Calculated properties

optB88-vdW//r²SCAN+rVV10 predicts that the reaction O-H* + HfI4 → O-HfI3* + HI at a full inhibitor layer of acetylacetone (enol) (bound by Hacac + OH* → C5H7O2* + H2O; 3.3 per nm²) on amorphous HfO2 surface with an OH density of 6.7 nm⁻² (1.19 nm² supercell) (remark: not checked against measurements; a surface atom is drawn up, over an unknown barrier; an unconfirmed saddle; one patch of a glass that a learned potential made) has an E_TS − E(separated reactants) of 0.45 eV, a transition-state energy relative to the adsorbed state of 1.19 eV and an increase in TS energy caused by the inhibitor, relative to the uninhibited surface, each at its best site of 2.43 eV.
BEEF-vdW on rev-vdW-DF2 geometries gives an ordered monolayer of the phosphonic acid C4H11O3P (R-PO(OH)2 → RPO3* + H2, R = butyl) on bare Mo(110) (3.58 molecules per nm², 1 per cell) (remark: this kind of calculation missed its lab check; such changes were mostly too negative) a work function shift ΔΦ on coating of -1.67 eV.
r²SCAN-D4//ωB97X-D3(BJ) predicts that gaseous MoBr(CO)2⁺ (triplet, cation of: bromodicarbonylmolybdenum) (remark: the singlet is spin-contaminated, so the true gap is probably about twice this; a ground state's spin is unsure) has a ΔE_elec(singlet − triplet) of 0.25 eV.
PBE0-D3(BJ)//ωB97X-D3(BJ) gives gaseous Nb(NtBu)(NEt2)2 (name: (tert-butylimido)bis(diethylamido)niobium) (remark: not checked against measurements) an ionisation energy (vertical) of 5.91 eV, an adiabatic ionization energy (AIE) including structural rearrangement of the cation of 5.44 eV, an EA_v of 0.18 eV, an EA_adiab of 0.33 eV and an anion VDE of 0.32 eV.
HSE06 on r²SCAN geometries gives an O atom (bonded to 5 In at 2.23 to 2.43 Å) in In-Zn-O in the amorphous phase (In:Zn at. ratio 2:1) (pristine, quenched model 2) (remark: such values missed their lab check; a learned potential made the glass) a NQCC C_Q for ¹⁷O of 3.07 MHz.
r²SCAN on r²SCAN+rVV10 geometries gives a surface Ru atom (bonded to 9 Ru, and to Cl and Si of the adsorbate; 1.2 Å below the adsorbate-free surface's top heavy atom) beside reacted SiH3Cl (split into ClHSi (on O and Ru) and 2 × H (on Ru)) on Ru(0001), with a quarter layer of O in hcp hollows (2×2) (coverage 0.99 per nm²) (remark: other products may be lower) a Ru Bader charge (ground state) of 0.10 e and a QTAIM charge of Ru in the presence of the core hole, including the hole's charge of -0.19 e.
ωB97X-D3(BJ) predicts that gaseous NHEt⁺ (singlet, rearranged, cation of: ethylaminyl radical) has a zero-point energy of 2.256 eV.
rev-vdW-DF2 gives the AlHCl2 adsorbate on the Al/Sc-terminated Al3Sc(111) facet (remark: this method missed its lab check on binding energies) a G_ads (harmonic), 10 Pa, 200 °C of -0.44 eV, a G_ads (harmonic), 10 Pa, 300 °C of -0.19 eV and a G_ads (harmonic), 10 Pa, 400 °C of 0.05 eV.
PBE0-D3(BJ) on r²SCAN+rVV10 geometries gives the reaction P=O + H2O → P(OH)-OH of one molecule with one P=O bond in BPSG with an atomic ratio B:P:Si = 3:2:14 (modeled as Si28B6P4O75) (at one 1.45 Å bond picked as typical, with the attacked P bonded to O at 1.45, O at 1.57, O at 1.57 and O at 1.58 Å, and the double bond's O to P at 1.45 Å, the 1st of 2 such) (remark: the glass is a bond-switching model) a calculated band gap at Γ of the host cell before the molecule is added of 7.73 eV, a calculated reactant-state energy gap of the cell at the Gamma point (molecule alongside) of 7.88 eV, a calculated E_LUMO − E_HOMO at Γ for the TS cell of 7.18 eV and a calculated supercell band gap at Γ in the product state of 7.81 eV.
scalar-relativistic r²SCAN gives an isolated pair of neutral Ti and Pb atoms (lowest electronic state found, relative to the separate atoms) (remark: not checked against measurements) an E_int at R = 0.7 Å of 769.9 eV, an E_int at R = 0.8 Å of 463.9 eV and an E_int at R = 0.9 Å of 292.4 eV.
DD-PBE0 on HSE06 geometries gives a missing In atom in GaInO4Zn [P2/m] (Ga and Zn ordered in rows, charge -2, spin 1/2, on the In site with 6 O at a mean 2.19 Å, about Cs symmetry, nucleus: In with 6 O at 2.13 to 2.23 Å, 5.07 Å from the atom with the most spin, mean of 2 alike) (remark: the isotropic part lacks core polarization) an indium-115 isotropic HFC constant of -6.11 MHz and a b(¹¹⁵In) (A∥ = a + 2b) of 0.24 MHz.
DFT-r2SCAN predicts that Sn on the Sc site in C-type O3Sc2 (at the 8a Wyckoff position with 6 O nearest neighbours, average distance 2.12 Å) has a nearest-neighbour Sn–O distance, charge state +1 of 2.07 Å, a distance of the Sn atom from the lattice site, charge +1 of 0.00 Å, a nearest-neighbour Sn–O distance, charge state -1 of 2.32 Å and a distance of the Sn atom from the lattice site, charge -1 of 0.27 Å.
DD-PBE0 on HSE06 geometries gives Cl on the C site in 4H-CSi (4H polytype, charge 0, spin 1/2, on the hexagonal site of C, about Cs symmetry, nucleus: C with 4 Si at 1.88 to 1.89 Å, 4.38 Å from the atom with the most spin, mean of 2 alike) a ¹³C Fermi contact term a of 20.5 MHz, a b(¹³C) (where A∥ = a + 2b) of 1.55 MHz and a Voronoi spin population of the atom of 0.016 electrons.
DFT-PBEsol gives AlN, layered hexagonal, buckling suppressed by constraint, Gd dopant on 16.7% of cation sites (+1% biaxial strain relative to the wurtzite phase's (0001) plane, one Al40Gd8N48 SQS cell) (remark: not checked against measurements) a film energy relative to the wurtzite-type film of 325.5 meV per formula unit.
PBE0-D3(BJ)/SMD//B3LYP-D4 with 12 explicit outer waters gives the aqueous equilibrium C3H12N2²⁺ ⇌ C3H11N2⁺ + H⁺ (ligand, in any protonation state: 1,3-diaminopropane) (remark: the method's mean absolute error on like measurements is 1.6 log units; a structure keeps a stray imaginary mode) an acidity constant pK_a at 25 °C of 9.0.
binary-encounter-Bethe (BEB) theory on Hartree-Fock orbitals with an ωB97M-V threshold predicts that gaseous [LiH]2 (name: lithium hydride dimer) (remark: not checked against measurements) has a total ionization cross section at an incident electron energy of 70 eV of 5.13 Å², a total ionization cross section at an incident electron energy of 100 eV of 4.50 Å², a total ionization cross section at an incident electron energy of 200 eV of 3.13 Å², a total ionization cross section at an incident electron energy of 500 eV of 1.68 Å² and a total ionization cross section at an incident electron energy of 1000 eV of 0.987 Å².
HSE06 on r²SCAN geometries predicts that an O atom (bonded to 1 Ga and 3 Zn; 3.60 Å from the defect) at interstitial H (charge -1; as a hydroxyl; nearest metals Zn at 2.3 Å, In at 2.6 Å, Ga at 2.7 Å, In at 2.8 Å and Ga at 2.8 Å) in In-Ga-Zn oxide (amorphous, 1:1:4 metal atomic ratio) (remark: such values missed their lab check; a learned potential made the glass; it may ionize in a larger cell; metals trap two of the electrons, and in HSE06 such forms are almost never as stable as charge +1) has a NQCC C_Q for ¹⁷O of 2.81 MHz.
r²SCAN+rVV10//rev-vdW-DF2 predicts that SiFI adsorbed on Si-terminated C49-TiSi2(021) (axes a < c < b) (remark: the same calculation in rev-vdW-DF2 missed its lab check) has a formation energy w.r.t. HF(g) + SiH4(g) + HI(g) + H2(g) of -2.88 eV.
B3LYP-D4/C-PCM gives Si-N bond scission by aqueous H3PO4 in Si(NH2)2(OH)-N(SiH3)2 (a model cluster for Si3N4) (plus 3 explicit H2O, etchant conc. 1 M, proceeding associatively) (remark: this method missed its lab check; probably overstates the barrier, as another protonated group would leave first; ωB97M-V's Si-N barriers are far below those from measured etch rates) a rise in G at 25 °C evaluated between the same two points as the ωB97M-V barrier of 59.8 kJ/mol.
rev-vdW-DF2 predicts that the elementary step CH3CH(CH3)NC(CH3)NC(CH3)CH3* → CH3CH(CH3)NC(CH3)NC(CH2)CH3* + H* on the Ni-terminated (100) surface of δ-Ni2Si (axes b < a < c) (remark: this method missed its lab check) has an E_TS − E_IS, with the adsorbed reactant as initial state of 0.61 eV and an apparent activation energy relative to the gas-phase reactant of -1.84 eV.
r²SCAN+rVV10 gives a shorted capacitor of polar (Pca21) Hf0.5Zr0.5O2 (001) between Ti-ended TiN(111) electrodes (8 cation planes thick, ordered alloy, rock-salt TiN strained to fit the film, abrupt single-domain model, polarization counted from cubic fluorite, with 1 O removed for each outermost cation at its top interface, polarized away from the top interface, planes counted from the interface that the polarization points away from) (remark: not checked against measurements; the film became distorted at an interface) an average atoms-in-molecules (AIM) charge per cation in cation layer 1 of 1.59 e, an average atoms-in-molecules (AIM) charge per cation in cation layer 2 of 2.67 e, an average atoms-in-molecules (AIM) charge per cation in cation layer 3 of 2.67 e, an average atoms-in-molecules (AIM) charge per cation in cation layer 4 of 2.67 e, an average atoms-in-molecules (AIM) charge per cation in cation layer 5 of 2.67 e and an average atoms-in-molecules (AIM) charge per cation in cation layer 6 of 2.64 e.
r²SCAN+rVV10 predicts that vacancy-compensated N-doped tetragonal HfO2 (P42/nmc), with N on 3.12% of anion sites and vacancies on 1.56% of O sites (lattice-matched to the (001) plane of the polar phase at +2% biaxial strain, in its own lowest-energy orientation, Hf32O61N2 supercell) (remark: the tetragonal cell is distorted, and is tetragonal only on average) has a cell volume per cation of 34.23 Å^3 and a mean biaxial stress (tension positive) of 6.6 GPa.
r²SCAN with semicore states predicts that a Ga atom (bonded to 4 O at 1.84 to 1.85 Å) in In-Ga-Zn oxide (amorphous, 2:3:1 metal atomic ratio) (pristine, quenched model 2) (remark: such values missed their lab check; a learned potential made the glass) has a ⁷¹Ga quadrupolar coupling constant C_Q of 12.2 MHz.
RPBE on r²SCAN geometries gives TaN [P-62m] an E_f of -1.0 eV atom⁻¹. Experiment gives TaN (hexagonal) a formation enthalpy of -1.3 eV/atom (298 K).
r²SCAN + T-matrix and Boltzmann transport gives Mg on the Ga site in zinc-blende GaP [F-43m] (defect charge -1, concentration 1e20 cm⁻³, carrier-phonon scattering not included) (remark: this method missed its lab check on dopants that give free carriers; the defect's scattering is probably a little low) a lattice thermal conductivity at 300 K with defect scattering from force-constant changes only of 59.3 W/m-K.
rev-vdW-DF2 predicts that the transition state for diffusion of N into the Si-terminated hexagonal MoSi2(10-11) surface (N at 1.4 at./nm², between its strongest binding sites on the surface and within 2.15 Å below it) has a largest host-lattice atomic displacement u_max of 1.01 Å and an elastic energy of the host crystal of 0.89 eV.
RPBE predicts that Co at the Σ5 (210)[001] symmetric tilt grain boundary in bcc Nb (one solute atom per 0.98 nm²) (remark: the same calculation in r2SCAN missed its lab check; the two sides sheared, so it depends on the coverage) has a segregation energy at the most stable site, relative to a substitutional site in bulk Nb (negative = favorable segregation) of -0.73 eV.
DFT-r2SCAN predicts that an O atom (bonded to 1 In and 3 Zn at 1.97 to 2.15 Å) in In-Ga-Zn oxide (amorphous, 3:1:2 metal atomic ratio) (pristine, quenched model 4) (remark: such values missed their lab check; a learned potential made the glass) has a NQCC C_Q for ¹⁷O of 2.25 MHz and an electric field gradient asymmetry parameter of 0.35.
DFT-PBEsol predicts that Hf0.5Zr0.5O2:Sc (6.25 cat%) in the monoclinic P21/c phase with compensating V_O on 1.56% of sites (lattice-matched to the polar phase's (001) plane under 0% biaxial strain, own minimum-energy orientation, cation disorder from a single Hf15Zr15Sc2O63 SQS) (remark: not checked against measurements) has a shortest axis of the pseudocubic unit cell of 5.034 Å, an intermediate pseudocubic lattice constant of 5.233 Å and a longest cell edge in the pseudocubic setting of 5.278 Å.
DFT-r2SCAN predicts that an O atom (bonded to 2 In and 1 Ga; 3.33 Å from the defect) at an O vacancy (charge +2; the missing O was bonded to 3 In and 1 Ga; nearest metals Ga at 2.1 Å, In at 2.5 Å, In at 2.5 Å, In at 2.6 Å and Zn at 2.8 Å) in In-Ga-Zn oxide (amorphous, 4:1:1 metal atomic ratio) (remark: such values missed their lab check; a learned potential made the glass) has a NQCC C_Q for ¹⁷O of -3.06 MHz and an electric field gradient asymmetry parameter of 0.57.
B2GP-PLYP-D3(BJ)//ωB97X-D3(BJ) gives the gas-phase dissociation 1-C6H12 → CH2CHCH2CH2CH2 + CH3 (parent molecule: 1-hexene) (remark: not checked against measurements) a bond strength (BDE, 0 K) of 3.67 eV.
HSE06 ΔSCF on r²SCAN+rVV10 geometries gives a surface Si atom (bonded to 4 N, and to Zn of the adsorbate; 1.8 Å below the adsorbate-free surface's top heavy atom) beside reacted ZnEt2 (split into C2H5Zn (on N and Si) and C2H5 (on Si)) on clean β-Si3N4(0001) surface (adsorbate coverage of 0.67 per nm²) (remark: its lab check passed, but had no case like this; the surface is metastable, as it has a lower form; other products may be lower) a Si 2p3/2 core-level binding energy (CLBE, from the surface's pre-adsorption vacuum level, aligned to one measured peak) of 107.01 eV and a Si 2p3/2 BE shift from the substrate signal of 0.20 eV.